Formula; Symmetry; Case; Functional; Remark; Work function [eV]
Tm; -; (001) film, about 8 Å thick, with Y for the outermost Tm; PBEsol+U; doubtful; 2.9
Zr2S3; C2/m; (010) surface, 16.1 Å film; HSE06; -; 4.1
tetragonal V4W3Cr; P4/mmm; (110) surface, 8.5-Å-thick slab; HSE06; -; 4.9
tetragonal Ir2PdGa3; P4/mmm; (101) surface, 5.6-Å-thick slab; PBEsol; -; 4.4